First-principles data

Within PET-OMAD-S (machine-learned potential), a Se atom occupying a C lattice site (next to 6 Ti) in trigonal TiVRuC (P$\bar{3}$m1) (1 of 8 replaced) is found to have a substitution energy E$_{sub}$ of 3.0 eV.